First-principles data

[optB88-vdW//r2SCAN+rVV10] pristine TiN(100), reaction [C5H8N]* + Ru(tmm)(CO)3 → [C5H8N]Ru(tmm)(CO)2* + CO (Ru(tmm)(CO)3 = tricarbonyl(trimethylenemethane)ruthenium) at a full inhibitor layer of pentanenitrile (bound by BuCN → C5H8N* + ½ H2; 2.8 per nm²), less one molecule per cell,, surface cell area 1.78 nm² (remark: not checked against measurements): adsorbed-product state energy with respect to the isolated reactants = 0.45 eV, ΔE_rxn (separated reactants → separated products) = 0.31 eV
[rev-vdW-DF2//r2SCAN+rVV10] Si(100)-(2×1), with one H on each dimer atom, carrying the product of Si-H* + Ru(tmm)(CO)3 → Si-Ru(CO)3(tmm·H)*, H2 adsorbed, surface cell area 1.18 nm² (remark: not checked against measurements; the precursor's own reaction is doubtful): adsorption energy for molecular (undissociated) adsorption, negative if favorable = -0.04 eV
[transition-state theory on ωB97M-V//r2SCAN+rVV10] hydroxylated monoclinic HfO2(-111), with 2.3 terminal OH and 2.3 bridging OH per nm², reaction O-H* + RuO4 → O-RuO3(OH)*, 1.31 nm² cell, gas at 10 Pa (remark: r2SCAN+rVV10 missed its lab check on sticking probabilities; a lower path may exist; its electronic state is in doubt; other bonds change too; the reference surface relaxed to a lower form; the surface rearranged as it relaxed): log10(k_−1/s⁻¹) for the reverse step at 250 °C = 6.0
[r2SCAN+rVV10] amorphous Si2N2O with surface coverages of 1.7 nm⁻² for NH2, 3.4 nm⁻² for OH and 3.4 nm⁻² for NH, reaction N-H* + Hf(MeCp)2Me(OMe) → N-Hf(MeCp)2Me* + MeOH (Hf(MeCp)2Me(OMe) = methoxo(methyl)bis(methylcyclopentadienyl)hafnium), surface cell area 1.18 nm² (remark: its edge-sharing tetrahedra may be unusually reactive; one patch of a glass that a learned potential made; the slab has a lower form): length of the new Hf-N bond in the product = 2.08 Å
[transition-state theory on rev-vdW-DF2//r2SCAN+rVV10] bare C54-TiSi2(001), reaction MoCl5 → MoCl4* + Cl* at a full inhibitor layer of aniline (bound by aniline → C6H6N* + H*; 4.5 per nm²), 1.57 nm² cell, gas at 10 Pa (remark: not checked against measurements; from a constrained structure, not a true saddle; its electronic state is in doubt; other bonds change too; the adsorbed precursor is ionized, so this holds only at about one per cell; the inhibitors move aside, over an unknown barrier; the product can fall back, so it assumes a further step that takes 1 s; the slab has a lower form; the top may be a constrained point on the way into the layer; with estimated vibrations): log10(r_net / s⁻¹) per site at 250 °C, competing reactions neglected = -19.8, log10(r_net / s⁻¹) per site at 400 °C, competing reactions neglected = -15.9, log10(r_net / s⁻¹) per site at 550 °C, competing reactions neglected = -13.5
[transition-state theory on rev-vdW-DF2//r2SCAN+rVV10] amorphous Si3N4 with 4.3 NH2 and 4.3 NH per nm², carrying the product of N-H* + MoCp2H2 → N-MoH2(C5H5)* + CpH, reaction MoH2(C5H5)* + H2 → MoH3(C5H5)* + H* (with that H on an atom that held the fragment), 1.16 nm² cell, gas at 10 Pa (remark: not checked against measurements; its edge-sharing tetrahedra may be unusually reactive; one patch of a glass that a learned potential made; the slab has a lower form): log10(k_−1/s⁻¹) for the reverse step at 250 °C = 8.4
[r2SCAN+rVV10] GaN(0001), with OH on three in four of the top Ga atoms and H2O on the rest, reaction O-H* + MoF6 → O-MoF5* + HF, 1.05 nm² cell (remark: this method missed its lab check on barriers; a higher saddle may lie on the way; includes a surface proton's move; the polar slab has an unscreened field; the slab has a lower form): reaction barrier from the adsorbed state = 0.60 eV
[transition-state theory on rev-vdW-DF2//r2SCAN+rVV10] clean tungsten-terminated WC(0001), reaction [C4H12NSi]* + Hf(NMe2)4 → NMe2* + [C4H12NSi]Hf(NMe2)3* (Hf(NMe2)4 = tetrakis(dimethylamido)hafnium) at a full inhibitor layer of (dimethylamino)trimethylsilane (bound by SiMe3(NMe2) → SiC4H12N* + CH3*; 1.1 per nm²), at a gas pressure of 10 Pa, in a 0.88 nm² simulation cell (remark: not checked against measurements; from a constrained structure, not a true saddle; with estimated vibrations): log k (base 10, k in s⁻¹) for the surface reaction from the adsorbed state at 250 °C = -23.4
[transition-state theory on rev-vdW-DF2//r2SCAN+rVV10] bare Pt(111) surface, tricarbonyl(trimethylenemethane)ruthenium adsorbed on a full inhibitor layer of butylphosphonic acid (bound by BuPO3H2 → PC4H10O3* + ½ H2; 4.8 per nm²), less one molecule per cell,, surface cell area 1.67 nm² (remark: not checked against measurements; the reference layer relaxed to a lower form; with estimated vibrations): k_B T² d ln k_des/dT for molecular desorption at 250 °C = 0.52 eV, log10 of the molecular desorption rate constant in s⁻¹ at 150 °C = 11.4, log10 of the molecular desorption rate constant in s⁻¹ at 250 °C = 12.6
[RPBE//r2SCAN+rVV10] bare W(110), H2O adsorbed on a full inhibitor layer of 1,3-dimethylimidazol-2-ylidene (bound by IMe → C5H7N2* + ½ H2; 3.4 per nm²), 1.48 nm² cell (remark: r2SCAN+rVV10 missed its lab check on layers' densities and losses): adsorption energy for molecular (undissociated) adsorption, negative if favorable = 0.18 eV
[RPBE//r2SCAN+rVV10] Ru(0001) surface covered by disordered RuO2 with 3.8 OH/nm² (Ru native-oxide model), reaction Mo(NtBu)2(NMe2)2 → Mo(NtBu)2(NMe2)* + NMe2* (Mo(NtBu)2(NMe2)2 = bis(tert-butylimido)bis(dimethylamido)molybdenum), surface cell area 1.57 nm² (remark: r2SCAN+rVV10 missed its lab check on barriers; its electronic state is in doubt; one patch of a glass that a learned potential made): transition-state level, with the zero of energy at the separated reactants = 2.66 eV
[transition-state theory on optB88-vdW//r2SCAN+rVV10] bare a-Al2O3, bis(ethylcyclopentadienyl)ruthenium adsorbed on a full inhibitor layer of aniline (bound by aniline → C6H6N* + H*; 2.7 per nm²), surface cell area 1.11 nm² (remark: not checked against measurements; one patch of a glass that a learned potential made; with estimated vibrations): k_B T² d ln k_des/dT for molecular desorption at 250 °C = 1.54 eV, log10 of the molecular desorption rate constant in s⁻¹ at 150 °C = -0.1, log10 of the molecular desorption rate constant in s⁻¹ at 250 °C = 3.4, log10 of the molecular desorption rate constant in s⁻¹ at 350 °C = 5.8
[rev-vdW-DF2//r2SCAN+rVV10] bare Ir(111) surface, MoO2Cl2 adsorbed on a full inhibitor layer of butanethiol (bound by BuSH → C4H9S* + ½ H2; 5.7 per nm²), less one molecule per cell,, surface cell area 1.59 nm² (remark: not checked against measurements; the adsorbed precursor is ionized, so this holds only at about one per cell): adsorption energy for molecular (undissociated) adsorption, negative if favorable = -0.81 eV
[transition-state theory on optB88-vdW//r2SCAN+rVV10] bare Cu(100) surface, tricarbonyl(trimethylenemethane)ruthenium adsorbed on a full inhibitor layer of butanethiol (bound by BuSH → C4H9S* + ½ H2; 5.9 per nm²), at a gas pressure of 10 Pa, in a 1.01 nm² simulation cell (remark: not checked against measurements; with estimated vibrations): lg θ_eq for molecular adsorption at 250 °C, with no reactions considered = -9.8
[RPBE//r2SCAN+rVV10] θ-TaN(0001), with a full layer of NH in the places of the next N, reaction N-H* + MoO2Cl2 → N-MoO2Cl* + HCl, surface cell area 0.89 nm² (remark: not checked against measurements; a structure isn't fully relaxed; its electronic state is in doubt): adsorbed-product state energy with respect to the isolated reactants = -0.04 eV, ΔE_rxn (separated reactants → separated products) = -0.04 eV, desorption energy of the gaseous by-product = 0.00 eV
[transition-state theory on optB88-vdW//r2SCAN+rVV10] bare CoSi2(111), ending in a Si-Co-Si trilayer, MoCl5 adsorbed on a full inhibitor layer of (dimethylamino)trimethylsilane (bound by SiMe3(NMe2) → SiC5H14N* + H*; 2.7 per nm²), 1.10 nm² cell, gas at 10 Pa (remark: not checked against measurements; the adsorbed precursor is ionized, so this holds only at about one per cell; with estimated vibrations): lg θ_eq for molecular adsorption at 400 °C, with no reactions considered = -4.3
[transition-state theory on rev-vdW-DF2//r2SCAN+rVV10] bare Mo(110), reaction [C4H9S]* + Mo(CO)6 → [C4H9S]Mo(CO)5* + CO at a full inhibitor layer of butanethiol (bound by BuSH → C4H9S* + ½ H2; 5.9 per nm²), 1.54 nm² cell, gas at 10 Pa (remark: not checked against measurements; a structure isn't fully relaxed; from a constrained structure, not a true saddle; with estimated vibrations): log k (base 10, k in s⁻¹) for the surface reaction from the adsorbed state at 250 °C = -39.3
[r2SCAN+rVV10] a-InGaZnO4 slab with 6.9 surface OH per nm², reaction O-H* + Hf(MeCp)2Me(OMe) → O-Hf(MeCp)2(OMe)* + CH4 (Hf(MeCp)2Me(OMe) = methoxo(methyl)bis(methylcyclopentadienyl)hafnium), surface cell area 1.16 nm² (remark: this method missed its lab check on barriers; one patch of a glass that a learned potential made; the slab has a lower form): reaction barrier from the adsorbed state = 0.61 eV, transition-state level, with the zero of energy at the separated reactants = -1.04 eV
[optB88-vdW//r2SCAN+rVV10] OH-terminated wz-CoO(0001), 5.7 bridge-bonded OH per nm², a model for cobalt's native oxide, reaction MoO2Cl2 → MoO2Cl* + Cl* at a full inhibitor layer of 3-hexyne (bound by hexyne + H* → C6H11*; 2.8 per nm²), less one molecule per cell,, surface cell area 1.40 nm² (remark: not checked against measurements; a surface atom is drawn up, over an unknown barrier; the reference layer relaxed to a lower form; this method nearly closes the oxide's gap): adsorbed-product state energy with respect to the isolated reactants = -2.05 eV
[rev-vdW-DF2//r2SCAN+rVV10] bare Ru(0001) surface, reaction AlHMe2 → AlCH3* + H* + CH3* (in which further bonds part too; AlHMe2 = hydridodimethylaluminium), surface cell area 1.01 nm² (remark: not checked against measurements): reaction energy from the separated reactants to the adsorbed products, with the surface annealed = -3.40 eV
[transition-state theory on HSE06-D3(BJ)//r2SCAN+rVV10] amorphous Ta2O5 with 4.7 OH per nm², carrying the product of Ru(chd)(CO)3 → Ru(chd)(CO)2* + CO, reaction Ru(chd)(CO)2* + H2 → RuH(CO)2(chd·H)* (and then RuC8H10O2 leaves to the gas), 1.27 nm² cell, gas at 10 Pa (remark: not checked against measurements; a higher saddle may lie on the way; a lower path may exist; one patch of a glass that a learned potential made; the precursor's own reaction is doubtful; the saddle may be that of another motion; the slab has a lower form): log k (base 10, k in s⁻¹) for the surface reaction from the adsorbed state at 250 °C = 3.5
[transition-state theory on r2SCAN+rVV10] amorphous WO3 with 4.1 OH per nm² (a model of tungsten's native oxide), carrying the product of O-H* + Mo(cht)(CO)3 → O-Mo(CO)3(cht·H)*, H2 adsorbed, 1.46 nm² cell, gas at 10 Pa (remark: not checked against measurements; one patch of a glass that a learned potential made; the precursor's own reaction is doubtful): lg θ_eq for molecular adsorption at 250 °C, with no reactions considered = -7.1
[r2SCAN+rVV10] SiOCH model surface of methylated a-SiO2 (2.8 Si-CH3/nm², 1.4 OH/nm²), (1,3-cyclohexadiene)(methylcyclopentadienyl)iridium adsorbed, surface cell area 1.45 nm² (remark: one patch of a glass that a learned potential made; the slab may have a lower form): minimum interatomic distance between Ir of the adsorbed molecule and H of the substrate surface = 2.61 Å, relative lengthening of the molecule's most elongated Ir-C bond upon adsorption = 3 %, Bader net charge of the adsorbate = 0.05 e
[optB88-vdW//r2SCAN+rVV10] 4H-SiC(0001), with one OH on each top Si atom, reaction O-H* + Mo(PhEt)2 → O-Mo(PhEt)(PhEt·H)* (Mo(PhEt)2 = bis(ethylbenzene)molybdenum), 0.98 nm² cell (remark: r2SCAN+rVV10 missed its lab check on barriers; a lower path may exist; crowded by its periodic images; on the hexagonally stacked one of this polytype's two terraces): transition-state level, with the zero of energy at the separated reactants = 1.17 eV